Computed values

Sr$_{2}$ZnAl in R3m by DFT-r2SCAN => crystal density 3.10 g/cm^3, energy relative to competing phases 10 meV/atom, cohesive energy of the solid 2.38 eV atom⁻¹, electronic DOS g(E$_{F}$) 0.85 per eV per atom
Ba$_{4}$MnTiO$_{8}$ in Cmmm by harmonic phonons (r2SCAN+U, with PBEsol+U's Born charges) => minimum Γ-point optical phonon frequency using r2SCAN with a Hubbard U correction (imaginary modes negative) 84 1/cm, r2SCAN+U wavenumber of the highest optical mode at Γ excluding the non-analytical term 692 1/cm, minimum phonon frequency over cell-doubling q-points calculated with r2SCAN+U (negative values indicate imaginary modes) 47 1/cm, r2SCAN+U most negative phonon frequency (0 if no imaginary modes) 0 1/cm, highest lattice vibrational frequency from r2SCAN with a Hubbard U correction 693 1/cm, ⟨ω$_{ph}$⟩ (r2SCAN+U) 283 1/cm